Compound & Space group & Method & Superconducting temperature by isotropic Eliashberg theory [K] \\
\hline
Al2Ti5N3 & R-3m & isotropic Eliashberg theory in r2SCAN & 1.3 \\